Calculated properties

Ba$_{2}$LaTaO$_{6}$(010) (C2/m) (d$_{slab}$ = 6.1 Å) was studied in PBE, where its E$_{vac}$ − E$_{VBM}$ equals 4.2 eV.